Relaxed structures from a DFT study of F at the Σ9 (114)[1-10] symmetric tilt grain boundary in fcc Cu

They can include metastable forms and reference structures, such as a clean host or a free molecule. Learned potentials proposed many of the starting structures, and made any amorphous part.

A periodic cell (215 Cu and 1 F atoms), relaxed in r2SCAN with the first 32 atoms held:
216
Lattice="10.1135 0 0 5.0567 10.727 0 0 0 22.9923" pbc="T T T"
Cu 5.689 7.987 0.037
Cu 8.217 7.987 0.037
Cu 10.745 7.987 0.037
Cu 13.273 7.987 0.037
Cu 3.16 4.641 0.603
Cu 5.689 4.641 0.603
Cu 8.217 4.641 0.603
Cu 10.745 4.641 0.603
Cu 0.632 0.581 1.017
Cu 3.16 0.581 1.017
Cu 5.689 0.581 1.017
Cu 8.217 0.581 1.017
Cu 4.425 6.601 1.585
Cu 6.953 6.601 1.585
Cu 9.481 6.601 1.585
Cu 12.009 6.601 1.585
Cu 0.632 1.237 21.408
Cu 3.16 1.237 21.408
Cu 5.689 1.237 21.408
Cu 8.217 1.237 21.408
Cu 4.425 5.945 21.976
Cu 6.953 5.945 21.976
Cu 9.481 5.945 21.976
Cu 12.009 5.945 21.976
Cu 6.953 10.004 22.389
Cu 9.481 10.004 22.389
Cu 12.009 10.004 22.389
Cu 14.538 10.004 22.389
Cu 1.896 2.623 22.955
Cu 4.425 2.623 22.955
Cu 6.953 2.623 22.955
Cu 9.481 2.623 22.955
Cu 4.424 9.208 2.013
Cu 6.951 9.208 2.016
Cu 9.48 9.208 2.011
Cu 12.008 9.208 2.013
Cu 3.162 2.743 2.144
Cu 5.69 2.744 2.144
Cu 8.219 2.744 2.144
Cu 10.748 2.744 2.144
Cu 3.163 5.03 3.026
Cu 5.692 5.029 3.024
Cu 8.219 5.03 3.024
Cu 10.749 5.03 3.026
Cu 1.897 0.829 3.161
Cu 4.426 0.83 3.159
Cu 6.955 0.832 3.16
Cu 9.483 0.831 3.16
Cu 5.688 7.458 3.579
Cu 8.217 7.459 3.577
Cu 10.745 7.46 3.579
Cu 13.273 7.459 3.579
Cu 1.899 3.251 4.221
Cu 4.429 3.254 4.22
Cu 6.956 3.256 4.222
Cu 9.483 3.254 4.221
Cu 5.69 9.752 4.306
Cu 8.222 9.752 4.304
Cu 10.75 9.754 4.302
Cu 13.275 9.754 4.303
Cu 4.431 5.718 5.045
Cu 6.957 5.72 5.044
Cu 9.483 5.718 5.044
Cu 12.013 5.72 5.046
Cu 3.168 1.397 5.248
Cu 5.696 1.402 5.248
Cu 8.22 1.403 5.248
Cu 10.748 1.398 5.25
Cu 4.434 8.03 5.74
Cu 6.958 8.029 5.746
Cu 9.481 8.029 5.738
Cu 12.015 8.031 5.75
Cu 3.17 3.938 6.243
Cu 10.748 3.935 6.243
Cu 5.698 3.937 6.253
Cu 8.22 3.936 6.253
Cu 6.96 10.341 6.444
Cu 9.492 10.347 6.447
Cu 14.54 10.347 6.449
Cu 12.016 10.344 6.459
Cu 3.171 6.307 7.192
Cu 5.699 6.305 7.194
Cu 8.221 6.303 7.193
Cu 10.747 6.306 7.193
Cu 1.904 2.084 7.273
Cu 4.433 2.091 7.277
Cu 6.96 2.079 7.284
Cu 9.487 2.09 7.278
Cu 5.704 8.599 7.914
Cu 8.219 8.597 7.915
Cu 10.713 8.622 7.867
Cu 13.322 8.622 7.871
Cu 4.437 4.5 8.348
Cu 9.484 4.499 8.349
Cu 12.017 4.467 8.323
Cu 6.961 4.5 8.352
Cu 0.639 0.313 8.455
Cu 3.17 0.311 8.456
Cu 5.703 0.305 8.478
Cu 8.219 0.304 8.477
Cu 3.167 2.584 9.359
Cu 5.697 2.578 9.37
Cu 8.22 2.577 9.37
Cu 10.749 2.584 9.36
Cu 12.021 6.646 9.446
Cu 9.471 6.843 9.493
Cu 4.45 6.851 9.491
Cu 6.96 6.856 9.496
F 11.999 8.759 9.821
Cu 6.962 9.477 9.897
Cu 9.453 9.491 9.893
Cu 14.584 9.492 9.89
Cu 3.176 4.728 10.504
Cu 5.701 4.744 10.501
Cu 8.223 4.741 10.503
Cu 10.75 4.727 10.504
Cu 0.637 0.694 10.889
Cu 3.17 0.695 10.889
Cu 5.706 0.669 10.887
Cu 8.212 0.665 10.885
Cu 5.696 8.132 11.467
Cu 8.225 8.129 11.467
Cu 10.737 8.203 11.509
Cu 13.296 8.206 11.503
Cu 1.903 2.697 11.552
Cu 4.431 2.7 11.551
Cu 6.959 2.679 11.563
Cu 9.487 2.697 11.552
Cu 4.416 6.123 12.067
Cu 6.961 6.106 12.084
Cu 9.506 6.119 12.068
Cu 12.018 6.131 12.063
Cu 6.959 10.163 12.536
Cu 9.493 10.179 12.541
Cu 14.538 10.18 12.542
Cu 12.016 10.241 12.616
Cu 3.165 4.138 13.062
Cu 5.692 4.143 13.058
Cu 8.225 4.142 13.059
Cu 10.753 4.137 13.063
Cu 3.163 1.524 13.532
Cu 5.685 1.544 13.548
Cu 8.232 1.542 13.55
Cu 10.755 1.524 13.532
Cu 4.431 7.997 13.643
Cu 6.96 7.991 13.643
Cu 9.49 7.996 13.643
Cu 12.019 8.01 13.646
Cu 4.433 5.705 14.503
Cu 6.959 5.702 14.51
Cu 9.485 5.702 14.504
Cu 12.015 5.709 14.499
Cu 5.697 9.899 14.674
Cu 8.22 9.898 14.674
Cu 10.741 9.896 14.694
Cu 13.289 9.896 14.695
Cu 1.901 3.276 15.067
Cu 4.427 3.276 15.068
Cu 6.959 3.277 15.067
Cu 9.489 3.275 15.068
Cu 5.692 7.472 15.717
Cu 8.225 7.472 15.717
Cu 10.751 7.469 15.722
Cu 13.279 7.47 15.721
Cu 1.9 0.979 15.812
Cu 4.424 0.98 15.815
Cu 6.956 0.979 15.814
Cu 9.489 0.979 15.815
Cu 3.164 5.005 16.527
Cu 5.692 5.003 16.531
Cu 8.221 5.003 16.531
Cu 10.75 5.005 16.527
Cu 4.431 9.32 16.762
Cu 6.955 9.323 16.757
Cu 9.481 9.321 16.762
Cu 12.013 9.319 16.761
Cu 3.162 2.695 17.244
Cu 5.691 2.693 17.243
Cu 8.22 2.693 17.244
Cu 10.749 2.694 17.244
Cu 4.428 6.775 17.745
Cu 6.955 6.777 17.74
Cu 9.483 6.775 17.746
Cu 12.013 6.775 17.747
Cu 0.633 0.38 17.954
Cu 3.161 0.381 17.954
Cu 5.69 0.379 17.953
Cu 8.219 0.379 17.953
Cu 4.426 4.405 18.681
Cu 6.954 4.404 18.682
Cu 9.483 4.404 18.681
Cu 12.011 4.405 18.679
Cu 5.69 8.625 18.776
Cu 8.217 8.626 18.776
Cu 10.746 8.625 18.776
Cu 13.275 8.625 18.776
Cu 1.896 2.111 19.416
Cu 4.425 2.111 19.418
Cu 6.952 2.111 19.416
Cu 9.48 2.111 19.417
Cu 3.161 6.199 19.835
Cu 5.691 6.2 19.833
Cu 8.217 6.2 19.834
Cu 10.746 6.199 19.835
Cu 6.954 10.401 19.966
Cu 9.481 10.401 19.966
Cu 12.01 10.401 19.966
Cu 14.539 10.4 19.966
Cu 4.424 8.11 20.85
Cu 6.953 8.111 20.849
Cu 9.481 8.11 20.85
Cu 12.009 8.111 20.85
Cu 3.16 3.849 20.978
Cu 8.217 3.85 20.978
Cu 10.746 3.849 20.978
Cu 5.688 3.851 20.978

A periodic cell (216 Cu and 1 F atoms), relaxed in r2SCAN with the first 32 atoms held:
217
Lattice="10.1135 0 0 5.0567 10.727 0 0 0 22.9923" pbc="T T T"
Cu 5.689 7.987 0.037
Cu 8.217 7.987 0.037
Cu 10.745 7.987 0.037
Cu 13.273 7.987 0.037
Cu 3.16 4.641 0.603
Cu 5.689 4.641 0.603
Cu 8.217 4.641 0.603
Cu 10.745 4.641 0.603
Cu 0.632 0.581 1.017
Cu 3.16 0.581 1.017
Cu 5.689 0.581 1.017
Cu 8.217 0.581 1.017
Cu 4.425 6.601 1.585
Cu 6.953 6.601 1.585
Cu 9.481 6.601 1.585
Cu 12.009 6.601 1.585
Cu 0.632 1.237 21.408
Cu 3.16 1.237 21.408
Cu 5.689 1.237 21.408
Cu 8.217 1.237 21.408
Cu 4.425 5.945 21.976
Cu 6.953 5.945 21.976
Cu 9.481 5.945 21.976
Cu 12.009 5.945 21.976
Cu 6.953 10.004 22.389
Cu 9.481 10.004 22.389
Cu 12.009 10.004 22.389
Cu 14.538 10.004 22.389
Cu 1.896 2.623 22.955
Cu 4.425 2.623 22.955
Cu 6.953 2.623 22.955
Cu 9.481 2.623 22.955
Cu 4.423 9.214 2
Cu 6.952 9.214 1.999
Cu 9.48 9.214 2.004
Cu 12.008 9.214 2.004
Cu 3.162 2.747 2.141
Cu 5.69 2.745 2.139
Cu 8.217 2.746 2.141
Cu 10.746 2.745 2.141
Cu 3.162 5.03 3.01
Cu 5.688 5.029 3.009
Cu 8.214 5.029 3.01
Cu 10.744 5.03 3.01
Cu 1.898 0.845 3.155
Cu 4.425 0.844 3.158
Cu 6.951 0.844 3.158
Cu 9.48 0.844 3.155
Cu 5.687 7.466 3.55
Cu 8.214 7.466 3.555
Cu 10.744 7.468 3.557
Cu 13.273 7.467 3.556
Cu 1.897 3.268 4.216
Cu 4.428 3.266 4.217
Cu 6.95 3.267 4.218
Cu 9.48 3.268 4.216
Cu 5.689 9.765 4.267
Cu 8.217 9.764 4.276
Cu 10.746 9.766 4.283
Cu 13.275 9.765 4.278
Cu 4.433 5.722 5.013
Cu 6.948 5.722 5.014
Cu 9.481 5.723 5.01
Cu 12.013 5.723 5.009
Cu 3.163 1.424 5.242
Cu 5.691 1.425 5.25
Cu 8.219 1.424 5.243
Cu 10.747 1.421 5.237
Cu 4.438 8.04 5.694
Cu 6.944 8.04 5.693
Cu 9.48 8.042 5.697
Cu 12.014 8.041 5.698
Cu 3.165 3.948 6.245
Cu 8.218 3.949 6.245
Cu 10.748 3.952 6.244
Cu 5.691 3.959 6.258
Cu 6.952 10.358 6.401
Cu 9.481 10.366 6.41
Cu 12.015 10.367 6.41
Cu 14.547 10.358 6.401
Cu 3.196 6.303 7.106
Cu 8.19 6.303 7.107
Cu 10.749 6.304 7.126
Cu 5.693 6.31 7.17
Cu 1.899 2.101 7.269
Cu 4.428 2.111 7.284
Cu 6.958 2.111 7.284
Cu 9.488 2.1 7.269
Cu 8.192 8.647 7.81
Cu 10.75 8.631 7.822
Cu 13.31 8.648 7.81
Cu 5.695 8.603 7.857
Cu 0.637 0.292 8.428
Cu 3.154 0.327 8.431
Cu 5.693 0.316 8.432
Cu 8.233 0.327 8.429
Cu 4.425 4.522 8.366
Cu 6.962 4.522 8.366
Cu 9.49 4.505 8.358
Cu 12.011 4.505 8.358
Cu 9.267 6.932 9.175
Cu 12.232 6.934 9.169
Cu 10.75 2.546 9.354
Cu 3.162 2.593 9.38
Cu 5.694 2.577 9.382
Cu 8.224 2.593 9.38
Cu 4.481 6.858 9.521
Cu 6.903 6.858 9.521
Cu 6.964 9.429 9.848
Cu 9.473 9.449 9.825
Cu 12.029 9.449 9.823
Cu 14.539 9.43 9.847
Cu 3.171 4.736 10.533
Cu 5.694 4.721 10.526
Cu 8.218 4.733 10.534
F 10.753 6.686 10.532
Cu 10.753 4.537 10.622
Cu 0.637 0.626 10.855
Cu 3.158 0.64 10.856
Cu 5.693 0.609 10.867
Cu 8.228 0.638 10.854
Cu 5.694 8.194 11.504
Cu 8.223 8.211 11.525
Cu 13.279 8.212 11.525
Cu 1.907 2.619 11.6
Cu 4.434 2.634 11.578
Cu 6.953 2.631 11.58
Cu 9.48 2.618 11.6
Cu 10.751 8.495 11.682
Cu 4.444 6.139 12.079
Cu 6.947 6.138 12.078
Cu 9.409 6.1 12.225
Cu 12.094 6.101 12.225
Cu 6.949 10.218 12.587
Cu 14.55 10.219 12.586
Cu 9.451 10.297 12.643
Cu 12.048 10.299 12.643
Cu 3.172 4.119 13.078
Cu 5.694 4.139 13.061
Cu 8.216 4.117 13.079
Cu 10.75 4.116 13.109
Cu 10.75 1.534 13.598
Cu 3.155 1.558 13.6
Cu 5.692 1.575 13.6
Cu 8.231 1.558 13.602
Cu 4.434 8.01 13.67
Cu 6.955 8.008 13.67
Cu 9.473 8.025 13.709
Cu 12.03 8.026 13.71
Cu 4.432 5.711 14.513
Cu 6.959 5.71 14.514
Cu 9.492 5.698 14.572
Cu 12.014 5.7 14.572
Cu 5.692 9.903 14.712
Cu 8.204 9.912 14.727
Cu 10.749 9.915 14.721
Cu 13.295 9.912 14.727
Cu 1.903 3.28 15.112
Cu 4.429 3.298 15.097
Cu 6.957 3.296 15.096
Cu 9.483 3.279 15.113
Cu 5.694 7.473 15.74
Cu 4.424 0.994 15.84
Cu 6.957 0.993 15.84
Cu 8.211 7.473 15.756
Cu 10.75 7.477 15.761
Cu 13.289 7.473 15.756
Cu 1.892 0.985 15.855
Cu 9.488 0.984 15.854
Cu 5.694 5.016 16.549
Cu 3.175 5.009 16.56
Cu 8.212 5.009 16.561
Cu 10.75 5.001 16.577
Cu 4.431 9.323 16.789
Cu 6.949 9.324 16.789
Cu 9.479 9.327 16.78
Cu 12.014 9.328 16.779
Cu 3.163 2.699 17.271
Cu 5.689 2.705 17.261
Cu 8.216 2.699 17.27
Cu 10.747 2.695 17.279
Cu 4.432 6.78 17.77
Cu 6.95 6.781 17.77
Cu 9.48 6.776 17.768
Cu 12.015 6.775 17.768
Cu 0.63 0.382 17.979
Cu 3.16 0.383 17.971
Cu 5.688 0.387 17.966
Cu 8.215 0.383 17.971
Cu 4.428 4.407 18.701
Cu 6.953 4.407 18.702
Cu 9.48 4.405 18.706
Cu 12.014 4.404 18.707
Cu 5.688 8.627 18.797
Cu 8.218 8.626 18.79
Cu 10.745 8.626 18.785
Cu 13.273 8.626 18.79
Cu 1.896 2.111 19.433
Cu 4.425 2.113 19.428
Cu 6.95 2.113 19.428
Cu 9.479 2.111 19.433
Cu 3.162 6.202 19.846
Cu 5.689 6.202 19.849
Cu 8.216 6.201 19.846
Cu 10.746 6.201 19.845
Cu 6.953 10.399 19.977
Cu 9.481 10.4 19.973
Cu 12.006 10.4 19.973
Cu 14.533 10.399 19.976
Cu 4.422 8.11 20.858
Cu 6.954 8.11 20.858
Cu 9.482 8.111 20.855
Cu 12.007 8.111 20.856
Cu 3.162 3.85 20.99
Cu 5.689 3.851 20.986
Cu 8.217 3.85 20.989
Cu 10.746 3.85 20.988

A periodic cell (215 Cu and 1 F atoms), relaxed in r2SCAN with the first 32 atoms held:
216
Lattice="10.1135 0 0 5.0567 10.727 0 0 0 22.9923" pbc="T T T"
Cu 5.689 7.987 0.037
Cu 8.217 7.987 0.037
Cu 10.745 7.987 0.037
Cu 13.273 7.987 0.037
Cu 3.16 4.641 0.603
Cu 5.689 4.641 0.603
Cu 8.217 4.641 0.603
Cu 10.745 4.641 0.603
Cu 0.632 0.581 1.017
Cu 3.16 0.581 1.017
Cu 5.689 0.581 1.017
Cu 8.217 0.581 1.017
Cu 4.425 6.601 1.585
Cu 6.953 6.601 1.585
Cu 9.481 6.601 1.585
Cu 12.009 6.601 1.585
Cu 0.632 1.237 21.408
Cu 3.16 1.237 21.408
Cu 5.689 1.237 21.408
Cu 8.217 1.237 21.408
Cu 4.425 5.945 21.976
Cu 6.953 5.945 21.976
Cu 9.481 5.945 21.976
Cu 12.009 5.945 21.976
Cu 6.953 10.004 22.389
Cu 9.481 10.004 22.389
Cu 12.009 10.004 22.389
Cu 14.538 10.004 22.389
Cu 1.896 2.623 22.955
Cu 4.425 2.623 22.955
Cu 6.953 2.623 22.955
Cu 9.481 2.623 22.955
Cu 4.427 9.211 2.01
Cu 6.953 9.21 2.011
Cu 9.479 9.214 2.011
Cu 12.01 9.212 2.01
Cu 3.163 2.746 2.144
Cu 5.689 2.746 2.146
Cu 8.218 2.748 2.146
Cu 10.748 2.748 2.144
Cu 3.162 5.032 3.02
Cu 5.695 5.032 3.02
Cu 8.216 5.035 3.025
Cu 10.744 5.033 3.022
Cu 1.898 0.836 3.158
Cu 4.425 0.838 3.159
Cu 6.954 0.84 3.159
Cu 9.484 0.839 3.158
Cu 5.694 7.467 3.576
Cu 8.217 7.467 3.574
Cu 10.745 7.469 3.568
Cu 13.277 7.468 3.567
Cu 1.899 3.264 4.223
Cu 4.427 3.264 4.227
Cu 6.953 3.264 4.226
Cu 9.482 3.263 4.223
Cu 5.693 9.761 4.301
Cu 8.219 9.76 4.301
Cu 10.747 9.763 4.296
Cu 13.277 9.763 4.293
Cu 4.442 5.728 5.024
Cu 6.955 5.73 5.047
Cu 9.477 5.728 5.034
Cu 12.02 5.728 5.028
Cu 3.164 1.41 5.249
Cu 5.691 1.41 5.25
Cu 8.218 1.412 5.246
Cu 10.751 1.416 5.244
Cu 4.438 8.044 5.733
Cu 6.96 8.04 5.749
Cu 9.482 8.042 5.737
Cu 12.024 8.045 5.727
Cu 10.748 3.945 6.255
Cu 3.166 3.955 6.253
Cu 5.691 3.956 6.26
Cu 8.22 3.952 6.255
Cu 6.954 10.351 6.447
Cu 9.477 10.358 6.443
Cu 12.017 10.359 6.44
Cu 14.55 10.366 6.43
Cu 3.201 6.32 7.136
Cu 10.743 6.297 7.103
Cu 5.694 6.325 7.199
Cu 8.223 6.321 7.202
Cu 1.9 2.088 7.271
Cu 4.428 2.102 7.277
Cu 6.956 2.1 7.278
Cu 9.48 2.091 7.275
Cu 5.694 8.617 7.917
Cu 8.219 8.616 7.925
Cu 10.737 8.686 7.851
Cu 13.317 8.652 7.867
Cu 6.957 4.521 8.35
Cu 12.022 4.497 8.343
Cu 4.415 4.541 8.358
Cu 9.488 4.511 8.353
Cu 0.631 0.316 8.466
Cu 3.157 0.323 8.47
Cu 5.687 0.332 8.47
Cu 8.219 0.32 8.465
F 11.445 7.013 9.057
Cu 3.165 2.605 9.361
Cu 5.69 2.615 9.36
Cu 8.219 2.602 9.362
Cu 10.75 2.597 9.355
Cu 4.392 6.88 9.498
Cu 6.934 6.874 9.495
Cu 9.398 6.855 9.575
Cu 6.95 9.48 9.911
Cu 9.481 9.489 9.916
Cu 12.015 9.507 9.917
Cu 14.527 9.466 9.904
Cu 3.153 4.734 10.52
Cu 10.735 4.698 10.543
Cu 5.674 4.781 10.495
Cu 8.213 4.759 10.503
Cu 0.629 0.699 10.888
Cu 3.149 0.709 10.894
Cu 5.683 0.708 10.894
Cu 8.221 0.704 10.894
Cu 6.949 2.723 11.544
Cu 5.676 8.119 11.474
Cu 8.212 8.129 11.485
Cu 13.266 8.163 11.523
Cu 1.893 2.709 11.559
Cu 4.426 2.708 11.558
Cu 9.474 2.697 11.564
Cu 10.737 8.184 11.55
Cu 4.396 6.113 12.085
Cu 6.946 6.1 12.101
Cu 9.493 6.11 12.096
Cu 12 6.107 12.108
Cu 6.946 10.151 12.53
Cu 9.468 10.175 12.543
Cu 12.007 10.174 12.541
Cu 14.541 10.17 12.543
Cu 3.158 4.135 13.077
Cu 5.684 4.141 13.073
Cu 8.214 4.133 13.077
Cu 10.741 4.13 13.085
Cu 3.154 1.522 13.53
Cu 5.686 1.526 13.53
Cu 8.211 1.524 13.531
Cu 10.744 1.52 13.532
Cu 4.432 7.989 13.667
Cu 6.949 7.986 13.655
Cu 9.468 7.988 13.673
Cu 12.012 7.988 13.672
Cu 4.427 5.699 14.522
Cu 6.955 5.698 14.524
Cu 9.479 5.695 14.528
Cu 12.009 5.695 14.533
Cu 5.689 9.899 14.675
Cu 8.212 9.899 14.673
Cu 10.742 9.9 14.674
Cu 13.273 9.901 14.674
Cu 1.893 3.266 15.079
Cu 4.419 3.268 15.073
Cu 6.947 3.269 15.075
Cu 9.477 3.265 15.075
Cu 5.69 7.466 15.735
Cu 8.213 7.466 15.736
Cu 10.743 7.465 15.738
Cu 13.275 7.465 15.736
Cu 1.893 0.973 15.814
Cu 4.421 0.975 15.814
Cu 6.95 0.975 15.814
Cu 9.478 0.973 15.815
Cu 3.162 4.995 16.542
Cu 5.688 4.997 16.543
Cu 8.213 4.996 16.546
Cu 10.742 4.995 16.544
Cu 4.422 9.322 16.755
Cu 6.95 9.323 16.756
Cu 9.478 9.322 16.755
Cu 12.007 9.322 16.753
Cu 5.685 2.688 17.248
Cu 8.214 2.688 17.249
Cu 3.158 2.686 17.25
Cu 10.743 2.685 17.25
Cu 4.424 6.771 17.753
Cu 6.95 6.772 17.756
Cu 9.478 6.77 17.755
Cu 12.008 6.769 17.754
Cu 0.627 0.374 17.956
Cu 3.157 0.375 17.955
Cu 5.685 0.375 17.953
Cu 8.213 0.375 17.954
Cu 4.423 4.399 18.689
Cu 6.951 4.399 18.693
Cu 9.481 4.398 18.69
Cu 12.009 4.4 18.689
Cu 5.685 8.626 18.774
Cu 8.213 8.625 18.774
Cu 10.742 8.624 18.771
Cu 13.27 8.624 18.772
Cu 1.893 2.107 19.421
Cu 4.422 2.107 19.42
Cu 6.95 2.106 19.418
Cu 9.478 2.105 19.418
Cu 3.158 6.199 19.838
Cu 5.687 6.198 19.839
Cu 8.215 6.196 19.839
Cu 10.743 6.197 19.839
Cu 6.949 10.399 19.968
Cu 9.478 10.398 19.968
Cu 12.005 10.398 19.967
Cu 14.532 10.398 19.968
Cu 4.42 8.11 20.849
Cu 6.95 8.11 20.849
Cu 9.479 8.11 20.848
Cu 12.006 8.111 20.848
Cu 3.159 3.849 20.981
Cu 5.687 3.847 20.981
Cu 8.216 3.848 20.983
Cu 10.744 3.847 20.983

A slab (216 Cu and 1 F atoms), relaxed in r2SCAN with the first 32 atoms held:
217
Lattice="10.1135 0 0 5.0567 10.727 0 0 0 35.8" pbc="T T F"
Cu 0.633 1.252 16.306
Cu 3.161 1.252 16.306
Cu 5.69 1.252 16.306
Cu 8.218 1.252 16.306
Cu 4.426 5.955 16.878
Cu 6.954 5.955 16.878
Cu 9.482 5.955 16.878
Cu 12.01 5.955 16.878
Cu 6.954 10.02 17.302
Cu 9.482 10.02 17.302
Cu 12.01 10.02 17.302
Cu 14.539 10.02 17.302
Cu 1.897 2.639 17.849
Cu 4.426 2.639 17.849
Cu 6.954 2.639 17.849
Cu 9.482 2.639 17.849
Cu 5.69 8.003 17.95
Cu 8.218 8.003 17.95
Cu 10.746 8.003 17.95
Cu 13.274 8.003 17.95
Cu 3.161 4.656 18.496
Cu 5.69 4.656 18.496
Cu 8.218 4.656 18.496
Cu 10.746 4.656 18.496
Cu 0.633 0.592 18.92
Cu 3.161 0.592 18.92
Cu 5.69 0.592 18.92
Cu 8.218 0.592 18.92
Cu 4.426 6.616 19.492
Cu 6.954 6.616 19.492
Cu 9.482 6.616 19.492
Cu 12.01 6.616 19.492
Cu 5.681 8.276 6.497
Cu 8.21 8.276 6.498
Cu 10.738 8.276 6.497
Cu 13.266 8.276 6.497
Cu 4.417 6.103 6.947
Cu 6.946 6.103 6.947
Cu 9.474 6.104 6.947
Cu 12.003 6.104 6.947
Cu 6.945 10.293 7.473
Cu 9.474 10.293 7.473
Cu 12.002 10.293 7.473
Cu 14.53 10.293 7.473
Cu 3.152 4.059 7.902
Cu 5.681 4.059 7.901
Cu 8.209 4.059 7.902
Cu 10.737 4.059 7.901
Cu 4.417 8.008 8.538
Cu 6.945 8.008 8.538
Cu 9.474 8.008 8.538
Cu 12.002 8.008 8.538
Cu 3.152 1.514 8.577
Cu 5.68 1.514 8.578
Cu 8.209 1.514 8.578
Cu 10.737 1.514 8.578
Cu 4.415 5.663 9.334
Cu 6.944 5.663 9.334
Cu 9.472 5.663 9.334
Cu 12.001 5.663 9.334
Cu 5.683 9.896 9.587
Cu 8.211 9.896 9.587
Cu 10.739 9.896 9.587
Cu 13.267 9.896 9.587
Cu 1.888 3.263 9.944
Cu 4.417 3.263 9.944
Cu 6.945 3.263 9.944
Cu 9.474 3.263 9.944
Cu 5.682 7.436 10.583
Cu 8.21 7.436 10.582
Cu 10.739 7.436 10.583
Cu 13.267 7.436 10.583
Cu 1.893 0.963 10.773
Cu 4.421 0.963 10.773
Cu 6.949 0.963 10.774
Cu 9.478 0.963 10.773
Cu 3.154 5.004 11.397
Cu 5.683 5.004 11.396
Cu 8.211 5.004 11.396
Cu 10.739 5.004 11.397
Cu 4.422 9.293 11.659
Cu 6.95 9.293 11.659
Cu 9.479 9.293 11.659
Cu 12.007 9.293 11.659
Cu 3.159 2.699 12.142
Cu 5.688 2.699 12.142
Cu 8.217 2.7 12.142
Cu 10.745 2.699 12.142
Cu 4.423 6.779 12.63
Cu 6.951 6.779 12.63
Cu 9.479 6.779 12.63
Cu 12.008 6.779 12.63
Cu 0.633 0.367 12.874
Cu 3.162 0.367 12.875
Cu 5.69 0.368 12.875
Cu 8.218 0.367 12.875
Cu 4.425 4.416 13.566
Cu 6.953 4.416 13.566
Cu 9.482 4.416 13.566
Cu 12.011 4.416 13.566
Cu 5.69 8.622 13.687
Cu 8.218 8.622 13.687
Cu 10.747 8.622 13.688
Cu 13.275 8.623 13.688
Cu 1.899 2.12 14.313
Cu 4.427 2.12 14.313
Cu 6.956 2.119 14.313
Cu 9.484 2.119 14.313
Cu 3.162 6.211 14.73
Cu 5.69 6.211 14.73
Cu 8.218 6.211 14.73
Cu 10.747 6.211 14.731
Cu 6.955 10.402 14.882
Cu 9.484 10.402 14.882
Cu 12.012 10.402 14.882
Cu 14.541 10.402 14.882
Cu 4.426 8.118 15.765
Cu 6.954 8.119 15.766
Cu 9.482 8.119 15.766
Cu 12.011 8.119 15.766
Cu 3.161 3.863 15.871
Cu 5.689 3.863 15.87
Cu 8.217 3.863 15.869
Cu 10.746 3.863 15.87
Cu 4.425 9.228 19.93
Cu 6.952 9.227 19.93
Cu 9.48 9.228 19.929
Cu 12.01 9.229 19.928
Cu 3.161 2.755 20.032
Cu 5.69 2.756 20.036
Cu 8.219 2.755 20.032
Cu 10.747 2.755 20.032
Cu 3.164 5.039 20.914
Cu 5.692 5.039 20.918
Cu 8.22 5.039 20.915
Cu 10.749 5.039 20.914
Cu 1.897 0.848 21.068
Cu 4.427 0.849 21.069
Cu 6.954 0.849 21.069
Cu 9.484 0.848 21.069
Cu 5.692 7.484 21.488
Cu 8.22 7.486 21.483
Cu 10.748 7.484 21.483
Cu 13.277 7.485 21.483
Cu 1.897 3.26 22.108
Cu 4.423 3.258 22.111
Cu 6.957 3.258 22.111
Cu 9.483 3.26 22.108
Cu 5.69 9.782 22.237
Cu 8.217 9.783 22.235
Cu 10.746 9.78 22.233
Cu 13.276 9.782 22.235
Cu 4.424 5.731 22.923
Cu 6.956 5.731 22.923
Cu 9.483 5.731 22.919
Cu 12.011 5.731 22.919
Cu 3.156 1.415 23.17
Cu 5.687 1.42 23.174
Cu 8.218 1.416 23.169
Cu 10.744 1.42 23.17
Cu 4.422 8.066 23.655
Cu 6.954 8.066 23.655
Cu 9.481 8.062 23.653
Cu 12.009 8.062 23.653
Cu 3.154 3.927 24.139
Cu 5.686 3.927 24.132
Cu 8.218 3.927 24.139
Cu 10.743 3.929 24.136
Cu 6.938 10.373 24.413
Cu 9.473 10.37 24.398
Cu 12.006 10.37 24.398
Cu 14.541 10.373 24.413
Cu 3.155 6.324 25.022
Cu 5.686 6.33 25.016
Cu 8.216 6.324 25.021
Cu 10.742 6.324 25.021
Cu 1.883 2.075 25.224
Cu 4.41 2.078 25.22
Cu 6.955 2.078 25.22
Cu 9.481 2.075 25.224
Cu 8.208 8.627 25.846
Cu 10.738 8.626 25.844
Cu 13.268 8.628 25.846
Cu 5.681 8.629 25.853
Cu 4.42 4.532 26.201
Cu 6.946 4.532 26.201
Cu 9.478 4.527 26.209
Cu 12.001 4.527 26.209
Cu 0.624 0.311 26.512
Cu 3.151 0.3 26.457
Cu 5.681 0.299 26.456
Cu 8.21 0.3 26.457
Cu 5.682 2.644 27.245
Cu 4.414 6.878 27.213
Cu 6.948 6.878 27.213
Cu 9.472 6.881 27.212
Cu 12.004 6.88 27.211
Cu 10.738 2.645 27.302
Cu 3.131 2.651 27.278
Cu 8.232 2.651 27.279
Cu 6.951 9.415 27.896
Cu 9.478 9.412 27.886
Cu 11.998 9.412 27.886
Cu 14.525 9.415 27.896
Cu 3.151 4.928 28.319
Cu 5.681 4.943 28.31
Cu 8.212 4.927 28.319
Cu 10.738 4.942 28.304
Cu 3.191 0.727 28.82
Cu 5.682 0.739 28.845
Cu 8.172 0.727 28.82
Cu 0.625 0.671 28.904
Cu 4.44 2.923 29.287
Cu 6.923 2.924 29.287
Cu 1.962 2.96 29.367
Cu 9.401 2.961 29.368
F 10.737 2.043 30.57
